DFT results

Compound & Space group & Case & Functional & Remark & DOS near E$_{F}$ (about ±0.2 eV) [states/eV per atom] \\
\hline
CsCl-type AlIr & - & pressurized to 4 GPa & vdW-DF-C09 & doubtful & 0.268 \\
rhombohedral antimony & R$\bar{3}$m & uniaxial strain ∥ [11$\bar{2}$0]: -1% & DFT (PBE) & doubtful & 0.066 \\